With hybrid DFT (HSE06), we obtain for Ti2TaSn (Fm-3m) a theoretical band gap of 0.0 eV.
Calculations on InAlPAs (Pmm2) with M05 yield a theoretical band gap of 2.5 eV.
Calculations on ZnBa (P4/mmm) with MS2 yield a theoretical band gap of 0.0 eV.
Calculations on BiLi4K2Sb (Pmm2) with DFT (LDA) yield a theoretical band gap of 0.5 eV.
With HISS, we obtain for PtPdNi4 (F-43m) a theoretical band gap of 0.0 eV.
With B3LYP, we obtain for LiNaTeO4 (I-4) a theoretical band gap of 4.9 eV.
With TM, we obtain for AgAsCO (P21/m) a theoretical band gap of 1.3 eV.
With DFT (PBEsol), we obtain for Bi2Ag2S3Se (C2) a theoretical band gap of 0.3 eV.
Calculations on Al3Ru2Ti (Pm) with hybrid DFT (HSE06) yield a theoretical band gap of 0.0 eV.
Calculations on YInGaAlN4 (Pm) with HISS yield a theoretical band gap of 3.1 eV.
Calculations on GaMg2AgO4 (I-42m) (+1.12% [001]/[100] shear strain) with DFT (r2SCAN) yield a theoretical band gap of 1.4 eV.
Calculations on SnSrN2 (I-42d) with DD-PBE0 yield a theoretical band gap of 2.4 eV.